Q: What does RPBE give for Pt_1 on Co(0001)?
A: The distance to the closest Co atom at the transition state for the easiest surface hop is 2.40 Å, the adatom z coordinate at the saddle point of the easiest hop, with the clean surface's topmost atom at z = 0 is 1.95 Å, the Bader charge at the saddle point for the most favorable hop is -0.50 e and the abs(μ_spin) on the adatom (Hirshfeld, easiest-hop saddle) is 0.57 Bohr magnetons.

Q: What does LAK ΔSCF on r2SCAN geometries give for a Ga atom (with a share of the trapped electrons; neighbours O at 1.85, 1.89 and 1.92 Å; nearest metal In at 2.69 Å; 1.4 Å from the defect) at an O vacancy (charge 0; the missing O was bonded to 3 In and 1 Ga; nearest metals Ga at 1.4 Å, In at 1.8 Å, In at 2.3 Å, In at 2.9 Å and Ga at 3.7 Å) in amorphous multicomponent oxide with In, Ga and Zn cations in a mole ratio of 3:2:1 (remark: not checked against measurements; a learned potential made the glass; the structure isn't a minimum in HSE06)?
A: The ΔBE(Ga 2p) relative to the Ga mean in the defect-free film is -0.55 eV.

Q: What does HSE06 (partly with r2SCAN force constants) + T-matrix and Boltzmann transport give for an interstitial B atom in diamond (C) (q = -1, without phonon-carrier scattering) (remark: the same calculation in r2SCAN missed its lab check on dopants that give free carriers; from a small supercell, whose images affect the defect strongly)?
A: The lattice thermal conductivity (LTC) with 1 × 10^17 defects/cm^3 at T = 300 K is 2600 W m⁻¹ K⁻¹, the κ_lat(300 K) at a defect concentration of 1×10¹⁸ cm⁻³ is 2490 W m⁻¹ K⁻¹, the 300 K lattice thermal conductivity at a defect density of 1E19 cm-3 is 1880 W m⁻¹ K⁻¹, the lattice contribution to the thermal conductivity at 300 K with 1 × 10²⁰ defects per cm³ is 907 W m⁻¹ K⁻¹ and the lattice thermal conductivity at 300 K for a defect concentration of 1 × 10²¹ cm⁻³ is 371 W m⁻¹ K⁻¹.

Task: estimate the ωB97M-V//ωB97X-D3(BJ) result for gaseous SiF4(PMe3) (name: tetrafluoro(trimethylphosphine)silicon) (remark: not checked against measurements).
Answer: first vertical ionization energy 9.96 eV and first adiabatic ionization energy (cation fragmented but still loosely held together) 7.86 eV

Q: What does HISS give for V_O in a-InGaZnO₄ (cooling rate 270 K/ps) (remark: a learned potential made the glass; not checked against measurements; in r2SCAN it would probably ionise first at most sites; a larger cell would probably lower r2SCAN's barrier at most sites)?
A: The standard deviation among sites of the lowest single-hop migration barrier of the vacancy, charge state 0 is 0.76 eV.

Q: What does r2SCAN+rVV10//rev-vdW-DF2 give for the reaction SiH3Cl* → SiH2Cl* + H* on Ru/Si-terminated CsCl-type RuSi(110) (remark: the same calculation in rev-vdW-DF2 missed its lab check; it probably has a faster way to split)?
A: The energy barrier for the surface reaction from the adsorbed initial state is 0.42 eV and the E_TS − E(gas-phase reactant) is -1.47 eV.

Q: What does HSE06 on r2SCAN geometries give for an O atom (bonded to 3 In and 1 Zn; 3.80 Å from the defect) at interstitial H (charge -1; as a hydroxyl; nearest metals Zn at 2.5 Å, In at 2.5 Å, In at 2.5 Å, In at 2.7 Å and Zn at 2.9 Å) in amorphous multicomponent oxide with In, Ga and Zn cations in a mole ratio of 4:2:3 (remark: such values missed their lab check; a learned potential made the glass; it may ionize in a larger cell; metals trap two of the electrons, and in HSE06 such forms are almost never as stable as charge +1)?
A: The NQCC C_Q for ¹⁷O is 2.91 MHz.

Q: What does transition-state theory on r2SCAN+rVV10 give for the reaction O-HfBr3* + H2O → O-HfBr2(OH)* + HBr (co-reactant's ligand exchange; following O-H* + HfBr4 → O-HfBr3* + HBr; the grafted Hf is bonded to two O and one OH of the surface) on hydroxylated monoclinic HfO2(-111), with 2.3 terminal OH and 2.3 bridging OH per nm² (1.31 nm² cell) (remark: this method missed its lab check on barriers; a higher saddle may lie on the way; a lower path may exist; other bonds change too; the barrier may be largely the molecule's release from another site; the products lie above the transition state)?
A: The log10 of the rate coefficient in s⁻¹ for crossing the barrier out of the adsorbed state at 100 °C is -8.6, the log10 of the rate coefficient in s⁻¹ for crossing the barrier out of the adsorbed state at 200 °C is -4.0, the log10 of the rate coefficient in s⁻¹ for crossing the barrier out of the adsorbed state at 300 °C is -1.0 and the log10 of the rate coefficient in s⁻¹ for crossing the barrier out of the adsorbed state at 400 °C is 1.2.

Task: estimate the PBEsol result for a random distribution of Mo on the Al sublattice of rhombohedral Al₅Mo [R-3c, No. 167] (defect-to-lattice-site ratio 6.2:100, corresponding to 8% of the aluminum positions).
Answer: r.m.s. atomic displacement √⟨u²⟩ relative to the lattice sites 0.11 Å and largest principal strain against the perfect crystal at equal volume (in any cell, uncertain by up to 2 points) 1.8 %

Q: What does PBE0-D3(BJ)/SMD//B3LYP-D4 give for the aqueous cleavage of the Si-N bond of Si(NH2)3-NHCH3 (a cluster model of SiCN) by water (helped by H3PO4) (3 further explicit waters, etchant at 1 mol/L, associative path) (remark: this method missed its lab check; probably overstates the barrier, as another protonated group would leave first; another path, with a much lower barrier, may be taken instead; ωB97M-V's Si-N barriers are far below those from measured etch rates)?
A: The free energy of activation ΔG_act (25 °C, max. rise from reactants or any prior minimum) is 42.9 kJ/mol and the log₁₀(k_TST/s⁻¹) per bond (25 °C, [etchant] = 1 M) is 5.3.

Task: estimate the HSE06 result for an In atom (bonded to 2 O at 2.15 to 2.18 Å and 1 Al at 2.68 Å; 1.3 Å from the defect's centre; 1.1 Å into the amorphous Al2O3 from the interface) at an O vacancy (charge 0; 2.0 Å into the amorphous Al2O3 from the interface) in a stack of amorphous Al₂O₃ on an amorphous InGaZnO₄ substrate (remark: one small model of the interface; includes a wider rearrangement of the stack).
Answer: ground-state IAO charge of In 0.78 e

Q: What does HSE06 give for interstitial Na in zinc-blende GaAs [F-43m] (remark: a lower state may be missing; this method missed its lab check)?
A: The highest stable charge q is 1 e and the minimum stable charge state is 0.00 e.

Q: What does HSE06 on r2SCAN geometries give for a Zn atom (neighbours O at 1.87, 1.91, 1.99 and 2.15 Å; nearest metal Ga at 3.10 Å; 1.85 Å from the defect) at an O vacancy (charge +2; the missing O was bonded to 1 In, 1 Ga and 2 Zn; nearest metals Zn at 1.9 Å, Ga at 2.0 Å, In at 2.0 Å, Zn at 2.7 Å and Zn at 3.7 Å) in amorphous multicomponent oxide with In, Ga and Zn cations in a mole ratio of 2:1:1 (remark: such values missed their lab check; a learned potential made the glass; includes a lasting rearrangement of the glass; the sign means little, as η is near 1)?
A: The C_Q (e²qQ/h) of ⁶⁷Zn is -24.8 MHz and the EFG tensor asymmetry is 0.85.

Q: What does rev-vdW-DF2//r2SCAN+rVV10 give for the reaction O-H* + HfCl4 → O-HfCl3* + HCl (first ligand exchange) on hydroxylated (001) surface of anatase TiO₂, bearing 4.7 terminal OH groups per square nanometre (surface cell area 1.28 nm²) (remark: not checked against measurements)?
A: The pre-reaction adsorption energy, negative when bound is -1.11 eV, the reaction energy ΔE, separated reactants → separated products is -0.57 eV, the reaction energy to the adsorbed product state, referenced to the separated reactants, before desorption is -0.86 eV and the E_des (product) is 0.30 eV.

Task: estimate the HISS result for Cu at a substitutional site in Ge (N↑ − N↓ equivalent to 1 μB at q = -2 and 0 μB at q = -3) (remark: this method missed its lab check).
Answer: E(2-/3-) - E_VBM 0.73 eV and E_CBM - E(2-/3-) 0.33 eV

Q: What does transition-state theory on rev-vdW-DF2//r2SCAN+rVV10 (no better than guessing on published processes) give for the initial uptake of tricarbonyl(trimethylenemethane)ruthenium with no inhibitor on bare Ru(0001) vs. a-TiO₂ (4.1 OH/nm²) (10 Pa precursor partial pressure) (remark: this method missed its lab check on sticking probabilities; first steps on ideal surfaces, not a film's selectivity; one patch of a glass that a learned potential made; the limits are for a further step that takes 1 s or no time; this approach missed its lab check on selectivity; uptake on Ru(0001) may be too high)?
A: The lower limit of log10 r_uptake(Ru(0001)) − log10 r_uptake(TiO₂) at 350 °C is 8.3 and the upper bound of log_10(r_Ru(0001)/r_TiO₂), r = uptake rate, at 350 °C is 10.7.

Q: What does r2SCAN+rVV10 give for cluster of 5 Nb atoms on Cu(111) (before reaction with the surface) (remark: this method missed its lab check)?
A: The energy of the heaped or upright form less the flat-lying form is 0.43 eV.

Task: estimate the PBE0-D3(BJ) result for the gas-phase reaction SiMe(NH2)3 → Si(NH2)3 + Me.
Answer: Si-C bond distance to the departing ligand in the reactant complex 1.867 Å, total Wiberg-Mayer bond order to the leaving ligand 0.82, relaxed force constant of the dissociating bond 290 N/m, Bader fragment charge of the leaving ligand before dissociation -0.72 e and electronic dissociation energy to unrelaxed fragments 433 kJ/mol

Task: estimate the RPBE on r2SCAN geometries result for Pd diffusion via vacancies in cubic TiN [Fm-3m, No. 225] (replacing nitrogen, paired with a vacancy on the N sublattice, rich limits from elemental solids or vacancy formation energy falling to zero, secondary compounds ignored) (remark: the same calculation in r2SCAN missed its lab check; diffusion in real samples may be far faster).
Answer: activation energy for diffusion including vacancy formation in the titanium-rich limit 3.13 eV and activation energy for diffusion including vacancy formation in the nitrogen-rich limit 4.90 eV

Task: estimate the LDA result for tetragonal (P42/nmc) ZrO2 with uncompensated vacancies on 4.69% of the O sites (stress-free, Zr32O61 cell) (remark: not checked against measurements).
Answer: smallest of the three pseudocubic lattice parameters 5.023 Å, middle pseudocubic lattice parameter 5.024 Å and longest pseudocubic axis 5.096 Å

Q: What does RPBE ΔSCF on r2SCAN+rVV10 geometries give for a surface Rh atom (bonded to 9 Rh, and to Cl of the adsorbate; level with the adsorbate-free surface's top heavy atom; one of 3 alike) beside the adsorbed product of the step HfCl4 → HfCl3* + Cl* on bare Rh(111) (coverage 1.01 per nm²) (remark: its lab check passed, but had no case like this; the product may have lower forms)?
A: The Rh 3d5/2 core-level binding energy relative to E_F (calibrated against one experimental peak) is 306.89 eV and the Rh 3d5/2 binding energy shift relative to the substrate peak is -0.33 eV.

Task: estimate the transition-state theory on ωB97M-V//r2SCAN+rVV10 result for bis(acetylacetonato)dicarbonylruthenium adsorbed on a-SiO₂ slab with 4.1 surface OH per nm² (1.45 nm² surface unit cell) (remark: not checked against measurements; one patch of a glass that a learned potential made; the slab has a lower form).
Answer: Arrhenius activation energy E_a,des for desorption of the intact molecule, T = 250 °C 1.30 eV, base-10 logarithm of the rate constant for desorption of the intact molecule in s⁻¹ at 150 °C 5.0, base-10 logarithm of the rate constant for desorption of the intact molecule in s⁻¹ at 250 °C 8.0, base-10 logarithm of the rate constant for desorption of the intact molecule in s⁻¹ at 350 °C 10.0 and base-10 logarithm of the rate constant for desorption of the intact molecule in s⁻¹ at 450 °C 11.4

Q: What does rev-vdW-DF2 give for AlCl₃ on Al/Ni-terminated NiAl(110) with 12.8 preadsorbed Al atoms/nm² (0.94 nm² surface supercell) (remark: this method missed its lab check on clean surfaces)?
A: The adsorption energy (negative values indicate binding) is -1.65 eV and the ΔΔE_ads vs. clean surface (positive = weaker binding) is 0.04 eV.

Task: estimate the r²SCAN result for the Si vacancy in zinc-blende SiGe (alloy with ordered site occupancy, spin-only moment 1 μ_B at charge state +1, 0 μ_B at charge state 0) (remark: the spin is unsure; such values missed their lab check).
Answer: accepting-mode phonon energy ħΩ for charge state +1, along the +1/0 configuration coordinate 9 meV, E(q = 0, R_eq of q = +1) − E(q = 0, R_eq of q = 0) 0.09 eV, Huang–Rhys factor in charge state 0, starting from the geometry of charge state +1 10, accepting-mode phonon energy ħΩ for charge state 0, along the +1/0 configuration coordinate 8 meV and PL band width W(0 K) for electron capture by the +1 state 0.03 eV

Q: What does rev-vdW-DF2 give for the reaction AlBr2Cl* → AlBr2* + Cl* on Al/Sc-terminated Al3Sc(111) (remark: this method puts whole depositions too far uphill)?
A: The reaction energy with each species adsorbed separately is -0.13 eV.

Q: What does ωB97X-D3(BJ) give for gaseous Ru(NHSi(NH2)3)(dmpd) (dmpd: 2,4-dimethylpentadienyl)?
A: The permanent electric dipole moment (μ) is 2.82 D.

Q: What does scalar-relativistic ωB97M-V give for the isolated neutral He–Be diatomic system (lowest electronic state found, head-on collision, vs. center-of-mass energy) (remark: not checked against measurements)?
A: The turning-point distance for a collision energy of 1 eV is 1.687 Å, the turning-point distance for a collision energy of 3 eV is 1.147 Å, the turning-point distance for a collision energy of 10 eV is 0.791 Å, the turning-point distance for a collision energy of 30 eV is 0.564 Å, the turning-point distance for a collision energy of 100 eV is 0.3455 Å and the turning-point distance for a collision energy of 300 eV is 0.1825 Å.

Q: What does DD-r2SCAN give for the Ga self-interstitial in GaN (most stable geometry for each charge state) (remark: not checked against measurements)?
A: The P_min (q = +2, E_F at VBM), lowest principal value of the elastic dipole tensor P_ij (P > 0 for expansion) is 21.9 eV, the elastic dipole P_mid (intermediate eigenvalue, positive for outward expansion of the crystal), charge +2, E_F = VBM is 21.9 eV and the highest principal component of the elastic dipole tensor, P_max (charge state +2, Fermi level at the valence band maximum, positive for expansion of the host) is 24.3 eV.

Q: What does r²SCAN give for a free-standing 0.86 nm diameter [110] nanowire of RhSi [P213] (30 atoms per repeat, as Rh15Si15) (remark: not checked against measurements; magnetic here, unlike the bulk, perhaps spuriously)?
A: The energy ΔE above the bulk crystalline phase (T = 0 K) is 0.762 eV per atom and the excess energy normalized by the nominal surface area at 0 K is 2.04 J/m^2.

Q: What does rev-vdW-DF2//r2SCAN+rVV10 give for the H₂Se/α-Al₂O₃(0001) adsorption system, fluorinated surface with 15.3 bridging fluorine atoms/nm² (non-dissociative adsorption, θ = 0.73 nm⁻²) (remark: not checked against measurements)?
A: The E_ads (negative for stable adsorption) is -0.13 eV.

Task: estimate the r²SCAN result for an extra K atom in amorphous Na2Si2O5 (charge +1, mean over cells' lowest sites) (remark: a learned potential made the glass).
Answer: K Bader charge 0.87 e and total spin moment of the cell 0 Bohr magnetons

Task: estimate the ωB97M-V//ωB97X-D3(BJ) result for the gas-phase dissociation HfCl2(OtBu)⁺ → HfCl2 + OtBu⁺ (rearranged) (remark: not checked against measurements).
Answer: ΔE_diss(0 K) 4.15 eV